Simulation summary

| Crystal | Symmetry | Case | Theory | Binding energy (positive if they attract) (Ca_Hf(-2) + Nb_Hf(+1) → Ca_Hf–Nb_Hf(-1)) [eV] | Binding energy (positive if they attract) (Ca_Hf(-2) + Nb_Hf(0) → Ca_Hf–Nb_Hf(-2)) [eV] | Binding energy (positive if they attract) (Ca_Hf(-2) + Nb_Hf(-1) → Ca_Hf–Nb_Hf(-3)) [eV] |
|---|---|---|---|---|---|---|
| monoclinic HfO2 | P21/c, no. 14 | Nb–Ca complex (Nb_Hf–Ca_Hf) | HSE | 0.67 | 0.14 | -0.39 |